Calculated properties

| Crystal | Symmetry | Theory | Result |
|---|---|---|---|
| Zr$_{2}$RhGa$_{3}$ | Cm | r2SCAN meta-GGA | absorptive part of the interband relative permittivity at 3 eV 17; absorptive part of the interband relative permittivity at 5 eV 10 |
| ZrIr$_{2}$In$_{7}$ | I4/mmm | r2SCAN meta-GGA | absorptive part of the interband relative permittivity at 3 eV 14; absorptive part of the interband relative permittivity at 5 eV 9.0 |
| Ru$_{3}$Ga$_{2}$Al | Cmmm | r2SCAN meta-GGA | absorptive part of the interband relative permittivity at 0.5 eV 39; absorptive part of the interband relative permittivity at 0.75 eV 13; absorptive part of the interband relative permittivity at 1 eV 6.2; absorptive part of the interband relative permittivity at 1.25 eV 3.3; absorptive part of the interband relative permittivity at 1.5 eV 2.0; absorptive part of the interband relative permittivity at 2 eV 3.2 |
| Y$_{3}$MgAgAu$_{2}$In$_{2}$ | Amm2 | r2SCAN meta-GGA | absorptive part of the interband relative permittivity at 3 eV 14; absorptive part of the interband relative permittivity at 5 eV 6.2 |